Simulation summary

According to GGA-PBEsol, CoWP (Pnma, no. 62) has a DOS within ~0.4 eV of EF of 0.610 states/eV per atom.
At the GGA-PBEsol level, Pb_Ga in A15 Nb₃Ga (sublattice concentration 1/8) shows a DOS within ~0.4 eV of EF of 1.248 states/eV per atom.
According to GGA-PBE, neutral Fᵢ in Hf₃NbO₈ (Pmm2, no. 25) (24-site supercell) (remark: doubtful) has a DOS within ~0.4 eV of EF of 0.167 states/eV per atom.
According to r²SCAN, Sb_Ti (next to 3 S and 3 Se) in Ti₄S₂Se₃Te₃ (P3m1, no. 156) (dopant: Sb, 25%) has a DOS within ~0.4 eV of EF of 0.499 states/eV per atom.